Calculated properties

r2SCAN+rVV10 gives Sn_4 cluster on 1L-MoTe2 (lowest-energy non-flat-lying structure) a min. d(Sn–Sn), intracluster of 2.83 Å, a shortest interatomic distance to Te in the surface of 3.13 Å, a Σq_Bader over the cluster atoms of 0.17 e, a net Hirshfeld spin moment of the cluster of 1.4 Bohr magnetons and a cluster–substrate binding energy excluding the relaxation of the detached cluster (positive = bound) of 1.26 eV.
PBEsol gives cluster of 3 Sn atoms on Rh(111) (minimum-energy surface-parallel geometry) a min. d(Sn–Sn), intracluster of 3.27 Å, a shortest interatomic distance to Rh in the surface of 2.62 Å, a Σq_Bader over the cluster atoms of 1.42 e, a net Hirshfeld spin moment of the cluster of 0.0 Bohr magnetons and a cluster–substrate binding energy excluding the relaxation of the detached cluster (positive = bound) of 11.16 eV.